Compound; Theory; r_min(Y–S), centre to ligand [Å]; Largest Y-S separation between central Y and a ligand S [Å]; Partial charge on the central Y from IAO population analysis [e]; net Bader charge on the Y center [e]; Interatomic distance between the two central atoms [Å]
gaseous [Y(SH)3]2; PBE0-D3(BJ); 2.556; 2.784; 1.05; 2.01; 3.163